Calculated properties

crystal & symmetry & system & observed & theory & remark & result \\
\hline
CrNiP & P$\bar{6}$2m & - & - & HSE06 & - & density of states within about 0.2 eV of the Fermi level 0.118 states/eV per atom; spin polarisation near the Fermi level 21.63 %; largest spin moment on one atom 3.351 μB \\
ordered Sr$_{0.5}$Ca$_{0.5}$Cd & Amm2 & - & - & BEEF-vdW & - & formation energy -0.3 eV per atom \\
AgIn$_3$As$_2$Te$_2$ & P$\bar{4}$m2 & - & - & PBEsol & - & formation energy -0.2 eV per atom \\
Al$_3$P$_2$As & Imm2 & +0.8% biaxial strain in the (001) plane & - & DD-r2SCANH & - & calculated smallest direct gap 2.515 eV \\
Rb$_2$CdGeS$_4$ & I$\bar{4}$ & - & - & HSE06 & - & elastic constant C13 20.92 GPa; elastic constant C33 24.78 GPa; elastic constant C44 12.89 GPa; Poisson's ratio (Hill average) 0.354; longitudinal speed of sound in a polycrystal 3.365 km/s; transverse speed of sound in a polycrystal 1.599 km/s \\
Pb$_3$SiO$_8$ & Cmmm & on the lattice of Sn3SiO8 & - & r2SCANh & - & calculated smallest direct gap 1.440 eV \\
C40 CrSi2 & P6222 & -1.5% biaxial strain in the (0001) plane, other dimensions held & - & SCAN & - & energy relative to the unstrained cell 8.613 meV/atom; mean in-plane stress, positive in tension -8.435 GPa \\
VMo & P4/mmm & 3 + 3 superlattice & - & HSE06 & - & density of states within about 0.4 eV of the Fermi level 0.657 states/eV per atom \\
NiSi$_2$ & Fm$\bar{3}$m & - & - & LDA & without LO-TO splitting & highest zone-center phonon 342 cm⁻¹ \\
ZrCdIn2 & P4/mmm & - & - & RPA@r2SCAN & - & formation energy -0.3 eV per atom \\
Ga$_4$AlBSb$_6$ & P3m1 & - & - & PBEsol & - & elastic constant C44 29.41 GPa; Poisson's ratio (Hill average) 0.259; Vickers hardness (empirical estimate) 4.916 GPa; longitudinal speed of sound in a polycrystal 4.303 km/s; transverse speed of sound in a polycrystal 2.454 km/s; elastic Debye temperature 271.3 K \\
Ba2P & Fm-3m & - & - & HSEsol & - & density of states within about 0.2 eV of the Fermi level 0.462 states/eV per atom; mean Fermi velocity 5.113 10⁵ m/s \\
CaMgSn & F$\bar{4}$3m & - & - & HSE06 & - & calculated smallest direct gap 1.818 eV \\
GaAlPSb & R3m & - & - & LDA & - & transverse speed of sound in a polycrystal 3.048 km/s; elastic Debye temperature 350.7 K \\
In$_3$PAs$_2$ & Pmm2 & - & - & r²SCAN & - & volume 28 Å³ per atom \\
ZrVB4 & Immm & - & - & HISS & - & density of states within about 0.2 eV of the Fermi level 0.226 states/eV per atom \\
ZrRuNiZn & F$\bar{4}$3m & - & - & PBEsol & - & elastic Debye temperature 340.5 K \\
MgS & F$\bar{4}$3m & - & MgS (rock salt, Fm-3m): static permittivity = 11 & r2SCAN+D4 & - & static dielectric constant 6 \\
HfTa$_2$Mo & P4/mmm & on the lattice of TiTa2Mo & - & PBEsol & - & mean distance to the nearest neighbour 2.751 Å; mean distance from the Hf site to its 14 nearest neighbours 3.021 Å \\
Zn$_2$Cu & P4/nmm & -2.4% biaxial strain in the (001) plane & - & r²SCAN & without LO-TO splitting & highest zone-center phonon 222 cm⁻¹ \\
CsTl$_2$InBr$_4$ & P2/m & - & - & PET-MAD-S 1.6 (machine-learned potential) & without LO-TO splitting & highest zone-center phonon 100 cm⁻¹ \\
Ga3Al2N3Sb2 & R3m & - & - & PBEsol & doubtful & density of states within about 0.2 eV of the Fermi level 0.185 states/eV per atom \\
FeGaSi & F$\bar{4}$3m & - & - & HSE06 & doubtful: a missing or small moment may come from starting with too little spin, or none & formation energy 0.5 eV per atom \\
MgZn4S2Se3 & R3m & - & - & MACE-MPA-0 (machine-learned potential) & without LO-TO splitting & highest zone-center phonon 329 cm⁻¹ \\